First-principles data

a-InGaZnO4 cooled at a rate of 270 × 10¹² K/s, O atom (neighbours Zn at 1.93 Å (which has 4 O), Zn at 1.97 Å (5 O), Zn at 2.03 Å (4 O), Zn at 2.03 Å (5 O)), defect-free, quenched sample 3, rearranged to a lower form, 1 eV broadening, energy scale calibrated to ZnO's measured peak
functional: r²SCAN with a full core hole
remark: not checked against measurements; a learned potential made the glass
O K-edge absorption intensity at the top of peak 1 of 2 (as a cross section): 1.66 Mb
O K-edge absorption cross section at the 2nd of 2 peaks: 0.41 Mb